{"compound": "N adlayer on γ-TiAl (110), Al termination", "system": "surface cell area 1.37 nm²", "method": "rev-vdW-DF2", "Φ at 0.7 adsorbates per nm² [eV]": 4.24, "mean net charge per adsorbate from Bader analysis, coverage 0.7 per nm² [e]": -2.01, "Φ at 2.2 adsorbates per nm² [eV]": 4.15, "mean net charge per adsorbate from Bader analysis, coverage 2.2 per nm² [e]": -2.02}
{"compound": "cobalt disilicide (CoSi2)", "space_group": "Fm-3m", "system": "unsupported (110) film with a thickness of 1.88 nm, made, 10-atomic-layer-thick film", "method": "PBEsol on rescaled r2SCAN geometries", "remark": "this method missed its lab check on elements' work functions", "Φ [eV]": 4.95}